Computed values

polar orthorhombic (Pca21) Hf0.5Zr0.5O2 with Ga on 6.25% of the cation sites and compensating vacancies on 1.56% of the O sites, (001) film at -2% biaxial strain, one quasi-random Hf15Zr15Ga2O63 cell, single domain, axis 1 the long one and 3 along the polarization as counted from fluorite
functional: LDA
remark: not checked against measurements
piezoelectric constant e33: -0.55 C/m²
piezoelectric constant e31: -0.04 C/m²
piezoelectric constant e32: -1.47 C/m²
piezoelectric constant e15: 0.11 C/m²
piezoelectric constant e24: 1.06 C/m²

amorphous In-Ga mixed oxide with a molar In-to-Ga ratio of 1:1, In atom (bonded to 5 O; 3.50 Å from the defect) at interstitial H (charge +1; as a hydroxyl; nearest metals In at 2.7 Å, Ga at 2.7 Å, In at 2.7 Å, Ga at 2.8 Å and In at 2.9 Å)
functional: LAK on r²SCAN geometries
remark: such values missed their lab check, which had only other elements; a learned potential made the glass; includes a lasting rearrangement of the glass
quadrupole coupling C_Q of ¹¹⁵In: 279 MHz

the transition state of the gas-phase insertion WF6 + SiF2 → W(SiF3)F5, singlet path
functional: ωB97X-V
W-F distance (breaking bond): 1.94 Å
W-F Mayer bond order (breaking bond): 0.76
W-Si distance (forming bond): 3.12 Å
W-Si Mayer bond order (forming bond): 0.34
Si-F distance (forming bond): 2.23 Å
Si-F Mayer bond order (forming bond): 0.21

a single Rh adatom on bare TiN(100)
functional: r²SCAN+rVV10
remark: this method missed its lab check on barriers; the program warned about an electronic state
hopping diffusion barrier in the easiest direction: 0.434 eV